Computed values

| compound | symmetry | theory | mean linear CTE at room temperature (r2SCAN+U, full QHA) [10⁻⁶/K] | fraction of the positive contribution to thermal expansion canceled by modes with negative Grüneisen parameters at room temperature (r2SCAN+U) [%] |
|---|---|---|---|---|
| spinel Fe2GeO4 | - | r2SCAN+U | 6.7 | 1 |
| NiMgSiO4 | Imma, No. 74 | r2SCAN+U | 6.3 | 0.00 |